First-principles data

Compound	Symmetry	Functional	Remark	Result
AlB4N5	I-4	BEEF-vdW	-	hole mass (harmonic mean over directions) 0.611 m_e; shear modulus (Hill average) 266.4 GPa; Young's modulus (Hill average) 624.0 GPa; elastic constant C11 631.5 GPa; elastic constant C12 130.1 GPa
SbSAt	P2_1/m, monoclinic	DFT-PBEsol	doubtful	hole mass (harmonic mean over directions) 0.664 m_e
SrCa4O5	C2/m, monoclinic	r²SCAN+D4	-	hole mass (harmonic mean over directions) 0.889 m_e
SrPtO3	Cmcm, orthorhombic	r²SCAN+D3(BJ)-ATM	doubtful	hole mass (harmonic mean over directions) 1.901 m_e
Ba4SbI2Cl3	Cm, monoclinic	DFT-PBEsol	-	hole mass (harmonic mean over directions) 0.587 m_e; highest zone-centre vibration of the computed cell 152.7 cm⁻¹
Ba4Sn3O10	I4/mmm, tetragonal	DFT-r2SCAN	doubtful	hole mass (harmonic mean over directions) 1.434 m_e
SnPtO4	P2/m	DFT-PBEsol	-	hole mass (harmonic mean over directions) 1.877 m_e; shear modulus (Hill average) 90.46 GPa; Young's modulus (Hill average) 234.9 GPa; Poisson's ratio (Hill average) 0.298; longitudinal speed of sound in a polycrystal 5.872 km/s
Hg2I4BrCl	P1, triclinic	DFT-r2SCAN	doubtful	hole mass (harmonic mean over directions) 2.034 m_e
YLuSi2O7	C2, monoclinic	DFT-r2SCAN	-	hole mass (harmonic mean over directions) 2.554 m_e; highest zone-centre vibration of the computed cell 1088 cm⁻¹; energy of mixing from Y2Si2O7 and Lu2Si2O7 in the C2/m structure -0.501 meV/atom
Cd2SbI	I-42d, tetragonal	DFT (LDA)	doubtful	hole mass (harmonic mean over directions) 0.553 m_e
Ba2Ag2SeTeCl2	P4mm	DFT-r2SCAN	-	hole mass (harmonic mean over directions) 0.635 m_e
BAl4Sb5	Cm, monoclinic	DFT-PBEsol	-	hole mass (harmonic mean over directions) 0.156 m_e; shear modulus (Hill average) 33.23 GPa; Young's modulus (Hill average) 84.05 GPa; Poisson's ratio (Hill average) 0.265; Vickers hardness (empirical estimate) 5.018 GPa
NaAgS	Cmme, orthorhombic	DFT-PBEsol	-	hole mass (harmonic mean over directions) 0.811 m_e; shear modulus (Hill average) 6.93 GPa; Young's modulus (Hill average) 19.33 GPa; Poisson's ratio (Hill average) 0.394; longitudinal speed of sound in a polycrystal 3.217 km/s
CdZn3S3Se	Pmm2, orthorhombic	DFT-r2SCAN	-	hole mass (harmonic mean over directions) 0.372 m_e
Al6P2As3Sb	P-4m2, tetragonal	AK13	doubtful	hole mass (harmonic mean over directions) 0.501 m_e
In3GaTe2SeS	Cm, monoclinic	r²SCAN+D3(BJ)	-	hole mass (harmonic mean over directions) 0.311 m_e; highest zone-centre vibration of the computed cell 287.4 cm⁻¹; energy of mixing from In3GaTe2Se2 and In3GaTe2S2 in the Cm structure -2.512 meV/atom
Na4KI5	Immm, orthorhombic	mTASK	-	hole mass (harmonic mean over directions) 1.258 m_e
Rb5AgO2Te	P4/mmm, tetragonal	DFT-HSE06	doubtful	hole mass (harmonic mean over directions) 2.015 m_e
Cs2GaCl5	I4mm, tetragonal	r²SCAN+D4	doubtful	hole mass (harmonic mean over directions) 2.721 m_e
SrPdCl4	I4/mcm, tetragonal	DFT-r2SCAN	-	hole mass (harmonic mean over directions) 2.248 m_e; highest zone-centre vibration of the computed cell 312.2 cm⁻¹
Hf2SnSSe5	P3m1, trigonal	vdW-DF2	-	hole mass (harmonic mean over directions) 0.328 m_e; shear modulus (Hill average) 16.08 GPa; Young's modulus (Hill average) 40.46 GPa; elastic constant C11 98.48 GPa; elastic constant C12 22.03 GPa
Be2GeSiAs4	I-4, tetragonal	LAK	-	hole mass (harmonic mean over directions) 0.228 m_e
Li4Mg2ZnCdAs4	I-42m, tetragonal	DFT (LDA)	-	hole mass (harmonic mean over directions) 0.182 m_e; highest zone-centre vibration of the computed cell 396.1 cm⁻¹
La6MoO12	R-3	DFT-PBEsol	doubtful	hole mass (harmonic mean over directions) 2.781 m_e